GdYH2O2 [P-4m2], temperature: 300 / Boltzmann equation in the hybrid HSE06 (remark: without scattering by spins) / average κ_L at 300 K (HSE06, BTE) 21.97 W m⁻¹ K⁻¹ / LTC in the most thermally resistive direction at 300 K from the phonon Boltzmann equation at the HSE06 level 20.03 W m⁻¹ K⁻¹ / κ_L anisotropy (max/min) at 300 K from the HSE06 phonon BTE 1.15
Pb2Ra [P-3m1, No. 164] / r2SCAN / heat of formation -0.57 eV/atom
CaCuGe3 [P2/m, No. 10] / Meep, on r²SCAN / contrast of the reticle's dense line/space pattern 92.9 % / mask's best-focus shift between two pitches 11.3 nm
Al2MgP4Si (010) surface [Pmn21, No. 31] / r²SCAN+rVV10 / VBM depth below vacuum 5.81 eV
HfTi2Nb6Mo [R-3m], (11-20) surface / r2SCAN / workfunction 4.47 eV
B4Os4Sm [P42/n, No. 86] / r2SCAN / V/N 12.7 Å³/atom
Cu2NbO11Ta3 [C2/c, No. 15] / r²SCAN+U / V/N 12.3 Å³/atom
Hf2MoO6 [P-1] / Boltzmann equation in r²SCAN+U / relative contribution of phonon coherences to the lattice thermal conductivity at 300 K (BTE, r2SCAN+U) 1.69 % / mean fractional linewidth ⟨Γ/ω⟩ at T = 300 K from the r2SCAN+U phonon Boltzmann equation 1.27 %
AsPSn2 [R3m, No. 160] / HSE06 / heat of formation 0.00 eV/atom
scandium pyrogermanate [Fd-3m, No. 227], carriers: holes / HSE06 / minimum same-k energy spacing between the topmost valence band and the next near the valence band maximum in HSE06 0.00 eV
Ag3Se2Te (130) surface [Imm2, No. 44] / PBEsol (remark: perhaps lowered by a distortion) / surface formation energy 0.22 J m⁻²
B11Be5FLa4O27 [P1, No. 1] / HSE06 with spin-orbit coupling / HSE06 band gap reduction due to spin-orbit coupling 0.00 eV
S2Zr9 (010) surface [P21/c, No. 14] / PBEsol / surface formation energy 1.73 J m⁻²
GaIn2Mg5 (112) surface [I4/mcm, No. 140] / LDA / surface formation energy 0.72 J m⁻²
Bi6O12Pb (1-11) surface [P-1, No. 2] / r2SCAN / surface formation energy 0.43 J m⁻²
Pt4Se3Te [R3m, No. 160], spin-orbit: if heavy / Ziman's formula (on r²SCAN's electron-phonon coupling, with PBEsol's spin-orbit correction) / relative increase in electron-phonon resistivity with temperature at 300 K in r²SCAN (spin-orbit correction included, if any) 0.352 % per K